Computed values

At the GGA-PBEsol level, VS in P-6m2, #187 shows a density of states within about 0.4 eV of the Fermi energy of 0.684 states/eV per atom, a polycrystalline shear modulus in the Voigt-Reuss-Hill approximation of 132.6 GPa, a Hill Young's modulus EH of 321.8 GPa, an elastic stiffness coefficient c11 of 323.3 GPa, an elastic stiffness coefficient c12 of 96.43 GPa and an elastic stiffness coefficient c13 of 104.7 GPa.
At the r²SCAN level, Cd2ZnS3 in Cmc2_1, #36 shows a formation energy per atom of -0.88 eV atom⁻¹.
According to r2SCAN+D3(BJ)-ATM, MoRu3 in P63/mmc has a cell volume per atom of 13.9 A^3/atom.
According to r²SCAN, SnBa2F6 in Immm, #71 has a theoretical density of 5.025 g/cc, a mean NN distance of 2.569 Å, an a of 4.310 Å, a b of 6.069 Å, a unit-cell parameter c of 12.82 Å and an average of the 8 shortest interatomic distances from the Sn site of 2.555 Å.
According to GGA-PBEsol, Zn4Se3SF4 in P1, #1 has a static dielectric constant κ of 6.5.
According to SCAN+rVV10, AlCuNiTi in F-43m, #216 (+0.5% isotropic strain within the (001) plane) has a cell volume per atom of 12.7 A^3/atom.
At the GGA-PBEsol level, Sn2TiSrBa2O9 in P-3m1, #164 shows a formation energy per atom of -2.61 eV atom⁻¹.
At the GGA-PBEsol level, Hg4S2SeTe in Cm, #8 (constrained to the Pb4S2SeTe lattice) shows a mean NN distance of 2.574 Å and an average of the 6 shortest interatomic distances from the Hg site of 3.057 Å.
At the r2SCAN+D3(BJ) level, HfVS3Se in P3m1, #156 shows a magnetization M of 0.17 μB per atom.
According to HSE, Ga3Ni2V in P4/mmm, #123 has a density of states within about 0.4 eV of the Fermi energy of 0.332 states/eV per atom.
According to SOGGA, VPbO2H in P4/mmm, #123 (remark: not the ground state; doubtful) has a formation energy per atom of -1.19 eV atom⁻¹.
According to r²SCAN, ScTa2Ru3 in P4/mmm has a density of states within about 0.2 eV of the Fermi energy of 0.647 states/eV per atom, a direction-averaged Drude plasma frequency of 3.886 eV, an ab-plane unscreened plasma frequency of 4.458 eV, a ħω_p,c of 2.358 eV, an orientation-averaged ρλ product of 15.16 10⁻¹⁶ Ω m² and a ρλ figure of merit for basal-plane transport of 11.63 10⁻¹⁶ Ω m².
At the PET-OMat-S (machine-learned potential) level, Rb2LiBi in Cmcm (-2% biaxial strain in the (001) plane) shows a lowest optical phonon frequency at Γ (imaginary shown as negative) of 34.89 cm⁻¹.
At the GGA-PBEsol level, InCu3 in Pm-3m, #221 shows an elastic stiffness coefficient c44 of 69.91 GPa, a VRH Poisson's ratio of 0.355, a longitudinal wave velocity of the polycrystalline aggregate of 4.497 km s⁻¹, a polycrystalline shear wave velocity of 2.130 km s⁻¹ and a Debye temperature ΘD from the average sound velocity of 298.6 K.
At the r²SCAN level, Al3GaSb2Bi2 in Fmm2, #42 (-3% [010] uniaxial strain, lateral dimensions fixed) (remark: without LO-TO splitting) shows an ω_max(Γ) of 331 cm⁻¹.
According to PET-OMat-S (machine-learned potential), Ti6AlSi in P-6m2 has a lowest optical phonon frequency at Γ (imaginary shown as negative) of 131.0 cm⁻¹.